Calculated properties

DFT-PBEsol predicts that SrPdH6 (R-3m, rhombohedral) has a calculated band gap of 1.55 eV.

DFT-PBEsol gives Eu2BiSb2 (Immm) a longest distance from Bi to its first shell of neighbours of 3.294 Å.